Calculated properties

single N-for-O substitution in an amorphous oxide with cation composition In:Ga:Zn = 1:4:1, at an O site originally bonded to Ga at 1.85 Å, Ga at 1.91 Å, Ga at 2.01 Å / HSE (remark: a learned potential made the glass; not checked against measurements, and a related check on crystals missed; one site in one model) / (+1/−1) transition level above the valence band 2.08 eV
electron-induced heterolysis Hf(OH)2 → Hf(OH)⁺ + OH⁻ in the gas phase / PBE0-D3(BJ)//ωB97X-D3(BJ) (remark: not checked against measurements) / thermochemical threshold at 0 K 10.31 eV
In3AlAs4 [P-43m], interstitial Ta, an ordered alloy, with the pure elements as reservoirs / r2SCAN+rVV10 with HSE06 band edges (remark: a lower state may be missing; not checked against measurements) / defect formation energy E^f for a mid-gap Fermi level 3.54 eV / equilibrium charge state for a mid-gap Fermi level 3 e
Si(111), with one H on each top Si atom, after adsorbing 5.2 HCl per nm², 1.15 nm² cell / HSE06//r2SCAN+rVV10 (remark: a rebuilt layer, which a real surface needn't reach; r2SCAN+rVV10 missed its lab check on level shifts) / valence band maximum of the slab relative to vacuum -5.90 eV / conduction band minimum of the slab relative to vacuum -4.03 eV
hydroxyl-covered anatase TiO2(001) with a terminal OH density of 4.7 × 10¹⁴ cm⁻², C atom (in C4H12N, which has no bond to the surface; bonded to 2 H, N and C) of reacted BuNH2 (turned into C4H12N (with H from the slab, with no bond to the surface)), coverage 0.78 per nm² / r2SCAN ΔSCF on r2SCAN+rVV10 geometries (remark: not checked against measurements; the real surface's full reconstruction is left out; other products may be lower) / core-level C 1s binding-energy shift (relative to C bonded to 2 H, N and C in gaseous BuNH2) 0.94 eV / initial-state part of the C 1s shift (relative to C bonded to 2 H, N and C in gaseous BuNH2) 2.06 eV / final-state (screening) part of the C 1s shift (relative to C bonded to 2 H, N and C in gaseous BuNH2) -1.12 eV
H-terminated 4H-SiC(0001) (one H per surface Si atom), reaction Si-H* + RuCp2 → Si-Ru(C5H5)* + CpH (RuCp2 = bis(cyclopentadienyl)ruthenium), 0.98 nm² cell / r2SCAN+rVV10 (remark: this method missed its lab check on barriers; a higher saddle may lie on the way; on the hexagonally stacked one of this polytype's two terraces) / E_TS − E_IS, with the adsorbed state as initial state (IS) 3.10 eV / saddle-point energy relative to the isolated reactants 2.70 eV
Au2InLu2 [P4/mbm], r2SCAN structure / LAK / areal ballistic conductance for transport normal to the (001) plane 0.644 ×10¹⁵ S/m² / areal ballistic conductance for transport normal to the (100) plane 0.301 ×10¹⁵ S/m² / areal ballistic conductance for transport normal to the (110) plane 0.291 ×10¹⁵ S/m² / areal ballistic conductance for transport normal to the (101) plane 0.616 ×10¹⁵ S/m² / areal ballistic conductance for transport normal to the (111) plane 0.594 ×10¹⁵ S/m²
Si(OH)2-Si bond cleavage on model Si(100) (edge of a Si10 cage, H caps, etchant: HF2⁻, solvent: water), 3 further explicit waters, etchant at 1 mol/L, associative path / B3LYP-D4/C-PCM (remark: this method missed its lab check) / free-energy increase ΔG at 25 °C between the two states identified by ωB97M-V as setting the barrier 59.2 kJ mol⁻¹
[Fe(CH4N2O)(H2O)5]³⁺ in aqueous solution, octahedral, sextet, ligand bound by 1 carbonyl O; ligand, in any protonation state: urea / ωB97M-V/SMD//B3LYP-D4 with 12 explicit outer waters / total outer-water charge (IAO) 0.88 e
amorphous In-Ga-Zn-O (In:Ga:Zn = 10:1:1), O atom (bonded to 3 In and 1 Zn; 3.99 Å from the defect) at an O vacancy holding two H (charge +2; as one H on metal and a hydroxyl; the missing O was bonded to 3 In and 1 Zn; nearest metals In at 1.9 Å, In at 2.3 Å, Zn at 2.6 Å, In at 2.8 Å and In at 3.4 Å) / r²SCAN (remark: such values missed their lab check; a learned potential made the glass) / C_Q(¹⁷O) -1.18 MHz / electric field gradient asymmetry parameter 0.58
hydroxylated m-HfO2(-111) with 2.3 terminal and 2.3 bridging OH groups per nm², band of the bend of OH bonded to two Hf (the higher in wavenumber of 2 such; one mode per cell) at the reacting site after the step O-H* + O-HfCl3* → (O)2HfCl2* + HCl (earlier: HfCl4 binds at O-H and loses Cl as HCl), 1.3 nm² cell / GGA-PBEsol (remark: not checked against measurements; the product may have lower forms) / surface-normal component of the infrared intensity per cell 0.5 km/mol
pristine Mo(110), reaction MoCl5 → MoCl4* + Cl* at a full inhibitor layer of CF3COOH (bound by CF3COOH → C2OF3* + O* + ½ H2; 3.9 per nm²), less one molecule per cell,, 1.54 nm² cell / rev-vdW-DF2//r2SCAN+rVV10 (remark: not checked against measurements; from a constrained structure, not a true saddle; the inhibitors move aside, over an unknown barrier) / saddle-point energy relative to the isolated reactants -1.54 eV / E_TS − E_IS, with the adsorbed state as initial state (IS) 0.24 eV